With the study of adsorption in HSE06 (starting from r2SCAN's structures), we obtain for the (3 0 -1) Cd₂Ge₂AsP₃ surface (space group No. 5) (slab: large) an E_ads of CO (HSE06) of -0.42 eV.
Calculations on the (1 0 0) CsI₅ surface (space group No. 63) with the study of adsorption in HSE06 (starting from r2SCAN+rVV10's structures) yield an E_ads of CO (HSE06) of -0.11 eV.
Calculations on the (0 0 1) Sr₂Sn surface (space group No. 62) with the study of adsorption in HSE06 (starting from r2SCAN+rVV10's structures) yield an E_ads of CO (HSE06) of -0.78 eV.
Calculations on the (131) surface of Li3Al2VO6 (space group C2/m) with the study of adsorption in HSE06 (starting from r2SCAN's structures) yield an E_ads of CO (HSE06) of -0.58 eV, an E_ads of H₂O (HSE06) of -0.67 eV and a HSE06 adsorption energy difference (CO minus H₂O) of 0.09 eV.
With the study of adsorption in HSE06 (starting from r2SCAN+rVV10's structures), we obtain for the (1 0 -1) AlSb₂Se₂Br₄ surface (space group No. 2) an E_ads of CO (HSE06) of -0.13 eV.
With the study of adsorption in HSE06 (starting from r2SCAN+rVV10's structures), we obtain for the (1 0 0) NaPrTe₂ surface (space group No. 227) an E_ads of CO (HSE06) of -0.37 eV.
Calculations on the (1 1 0) chalcopyrite CdSnP₂ surface with the study of adsorption in HSE06 (starting from r2SCAN's structures) yield an E_ads of CO (HSE06) of -0.50 eV.
With the study of adsorption in HSE06 (starting from r2SCAN's structures), we obtain for the (10-14) La₂MgVO₆ surface (space group No. 148) an E_ads of CO (HSE06) of -0.27 eV.